Calculated properties

Within HSE, a defect pair of a substitutional Ag dopant and interstitial H in diamond cubic Si in #227 (charge +1, spin 1/2, about C1 symmetry, nucleus: Si with 3 Si at 2.31 to 2.38 Å and 1 Ag at 2.40 Å, 4.16 Å from the atom with the most spin) is found to have a spin-up minus spin-down electron count in the atom's Voronoi cell of 0.096 electrons, a l = 0 projected spin population in the atom's PAW sphere of 0.003 electrons, a local p-channel spin population (PAW-sphere projection) of 0.037 electrons and an atomic d spin population ρ_d (PAW sphere) of 0.002 electrons.

Within rev-vdW-DF2, Ru(cyclo[CCHCHCHCH])* → Ru* + cyclo[CCHCHCHCH]* on Al-terminated RuAl(100) (remark: this method puts whole depositions too far uphill) is found to have a reaction energy with each species adsorbed separately of 0.87 eV.

subsurface P interstitial in W(110) (energetically most favourable site 2.15–4.3 Å into the slab, at 1.8 P atoms per square nanometre) was studied in rev-vdW-DF2, where its maximum host-atom displacement equals 0.54 Å and its E_strain(host) equals 4.77 eV.

the gas-phase reaction VMe4 + H2O → VMe3(OH) + CH4 was studied in ωB97M(2)//PBE0-D3(BJ) (remark: not checked against measurements; the barrier from the reactants' complex may be much higher), where its enthalpy of activation, ΔH‡, at T = 298 K for a single step, with separated reactants as the zero of enthalpy equals 23.6 kJ mol⁻¹.

The 11 O atoms (those within 4 Å of the defect) at an O vacancy (charge 0; the missing O was bonded to 2 In, 1 Ga and 1 Zn; nearest metals In at 2.0 Å, In at 2.1 Å, Ga at 2.4 Å, Zn at 2.4 Å and In at 3.2 Å) in a-InGaZnO₄ was studied in r²SCAN (remark: not checked against measurements; a learned potential made the glass), where its average O 1s XPS binding-energy shift (initial-state approximation, referenced to the same atoms without the defect) equals 0.05 eV.

Within r2SCAN+rVV10, O-covered NiAl(110) at a coverage of 8.7 O atoms/nm², starting from the clean surface (0.92 nm^2 surface supercell) (remark: a rebuilt layer, which a real surface needn't reach; r2SCAN+rVV10's magnetism here may be an artefact) is found to have a mean Bader charge on the unmodified surface, lifted Al bonded to 3 added O of 1.76 e, a mean Bader charge of lifted surface Al bonded to 3 O from the added atoms, after modification of 2.46 e, an Al–Ni bond length before modification, averaged over the intact back bonds of raised surface Al bonded to 3 added O of 2.482 Å and a final mean length of the Al–Ni back bonds that survive modification, for surface Al lifted and bonded to 3 added O of 2.589 Å.

hcp Ru(10-11) with a thin melt-quenched TiN overlayer (coverage 44 atoms/nm², average of 2 configurations, top two substrate layers 0.34 Å apart as cut, 105 Å² surface cell) was studied in r²SCAN (remark: not checked against measurements; a learned potential made the layer; so thin a layer can crystallize, which makes the result depend on the cell), where its k∥-conserving fraction of electron reflection equals 0.33 and its R_inter (fraction of electrons reflected into another band) equals 0.63.

the reaction Ta(CH3)* → Ta* + CH3* on Si-terminated TaSi2(10-12) was studied in rev-vdW-DF2 (remark: this method puts whole depositions too far uphill), where its reaction energy with each species adsorbed separately equals 0.44 eV.

Within r²SCAN, an O atom (neighbours Ga at 1.86 Å (which has 4 O), Ga at 1.86 Å (3 O), Zn at 2.00 Å (4 O); 2.9 Å from the defect) at an O vacancy (charge +1; the missing O was bonded to 2 Ga and 1 Zn; nearest metals Ga at 1.7 Å, Ga at 1.9 Å, Zn at 2.6 Å, Zn at 2.8 Å and Ga at 3.3 Å) in amorphous Ga-Zn oxide (Ga:Zn = 1:1) (remark: not checked against measurements; a learned potential made the glass; it may ionize in a larger cell; this form is never the stable one in HSE06) is found to have a one-third of the trace of the ¹⁷O hyperfine tensor of -80.0 MHz, a smallest-magnitude principal value of the ¹⁷O hyperfine tensor of -65.0 MHz, a ¹⁷O hyperfine tensor eigenvalue of second-largest magnitude of -66.0 MHz and an oxygen-17 principal hyperfine parameter A of largest magnitude of -108 MHz.

Within RPBE//r2SCAN+rVV10, the reaction Zr* + 4 F* + SiH4(g) → Zr vacancy + ZrHF3(g) + SiH3F(g) at a top Zr atom (originally bonded to already come out onto the surface, 6.4 Å from its site, and has 6 F) on fluorinated (-111)-oriented slab of monoclinic ZrO₂ with 18.0 × 10¹⁴ fluorine atoms per cm² (after surface restructuring, in a cell of 1.33 nm²) (remark: r2SCAN+rVV10 missed its lab check on which materials etch; the surface has many rebuilt forms, and lower ones may exist; the surface is metastable, as it has a lower form) is found to have an overall reaction energy per atom removed of 2.03 eV.

The etch step (*O)2SiF2 + HF(g) → (*O)SiF3 + *OH (HF breaking the Si-O back bond; once the site has reacted with 1 HF) on a-SiO₂ with 4.1 OH/nm² (bonded neighbors of one Si in the initial state: F (1.57 Å), F (1.58 Å), O (1.59 Å), O (1.61 Å), lateral cell area 1.45 nm²) was studied in transition-state theory on HSE06-D3(BJ)//r2SCAN+rVV10 (remark: r2SCAN+rVV10 missed its lab check on barriers; one patch of a glass that a learned potential made; one site of one small amorphous model; the surface is metastable, as it has a lower form), where its lg(r/s⁻¹) per free surface site at 25 °C, starting from the gas at a pressure of 1 Torr equals -11.0, its lg(r/s⁻¹) per free surface site at 250 °C, starting from the gas at a pressure of 1 Torr equals -5.2, its lg(r/s⁻¹) per free surface site at 600 °C, starting from the gas at a pressure of 1 Torr equals -2.1, its log10 of the kinetic constant in s⁻¹ for the adsorbed molecule passing over the barrier at 25 °C equals -10.4, its log10 of the kinetic constant in s⁻¹ for the adsorbed molecule passing over the barrier at 250 °C equals -0.7 and its log10 of the kinetic constant in s⁻¹ for the adsorbed molecule passing over the barrier at 600 °C equals 4.5.

Within scalar-relativistic CCSD(T), an isolated pair of neutral O and Fe atoms (lowest electronic state found, classical scattering by the repulsive part of the potential, by centre-of-mass energy) (remark: not checked against measurements) is found to have a momentum-transport cross section for collisions at 100 eV of 1.94 Å², a momentum-transport cross section for collisions at 300 eV of 1.15 Å², a momentum-transport cross section for collisions at 1000 eV of 0.585 Å² and a momentum-transport cross section for collisions at 3000 eV of 0.252 Å².